Calculated properties

r²SCAN on r²SCAN+rVV10 geometries gives a surface Hf atom (bonded to 4 F and 4 O; 2.2 Å below the adsorbate-free surface's top heavy atom) beside intact adsorbed dicobalt hexacarbonyl tert-butylacetylene on fluorinated monoclinic HfO2(-111) surface (18.3 F/nm²) (surface coverage 0.76 nm⁻²) (remark: the surface is metastable, as it has a lower form; a bond of the surface opens; less sure, as electrons probably drifted into a level that the hole pulls down) an atoms-in-molecules (AIM) charge on Hf with the core vacancy present and its charge counted of 2.87 e. TASK gives interstitial H near the interface of orthorhombic HfO2(100) on amorphous Al2O3 (3.6 Å into the amorphous Al2O3 from interface 1, bonded to 1 O at charge +1, bonded to 2 Al at charge -1) (remark: one site in one model; includes a wider rearrangement of the stack; the same calculation in HSE06 missed its lab check) a U_eff = E(q+1) + E(q−1) − 2E(q) at q = 0 of -3.59 eV. DFT-r2SCAN predicts that a Zn atom (neighbours O at 1.96, 1.98 and 2.03 Å; H at 1.73 Å; nearest metal Ga at 2.75 Å; 1.73 Å from the defect) at interstitial H (charge -1; as H on metal; nearest metals Zn at 1.7 Å, In at 2.0 Å, In at 2.8 Å, Zn at 3.1 Å and Ga at 3.4 Å) in amorphous In-Ga-Zn oxide (In:Ga:Zn = 1:1:2) (remark: such values missed their lab check; a learned potential made the glass; usually not the lowest form at this charge) has a ⁶⁷Zn quadrupole coupling C_Q (eQV_zz/h) of -12.8 MHz and a quadrupole asymmetry parameter η of 0.49. DFT-r2SCAN gives AlP (F-43m) with a substitutional tin concentration of 1.5×10²¹ cm⁻³ (6.25% of the aluminum sublattice) (neutral dopants in a periodic supercell, undoped r2SCAN lattice parameters, without SOC) (remark: the same calculation in HSE06 missed its lab check) an optical effective mass of the undoped host in the rigid-band approximation at the same electron concentration of 0.458 mₑ and an unscreened plasma frequency ħω_p (rigid-band model of the undoped host, same electron density) of 2.14 eV.